Simulation summary

Q: What does r2SCAN+rVV10 give for the reaction B-O + HCl → B-Cl + H-O of one molecule with one B-O bond in borosilicate glass with four B to 15 Si (modelled as Si30B8O72) (at one 1.36 Å bond picked for a low transition state, with the attacked B bonded to 3 O, and the leaving O to 1 B and 1 Si at an angle of 138° to the bond, in the product) (remark: the glass is a bond-switching model; the attacked bond doesn't fully break)?
A: The internuclear distance r between the attacked boron and the leaving oxygen is 1.65 Å, the B···Cl separation of the attacked centre and the guest molecule's Cl is 1.86 Å, the distance between the Cl of the molecule and the transferred H is 2.79 Å and the interatomic distance between the departing O and the migrating H is 0.99 Å.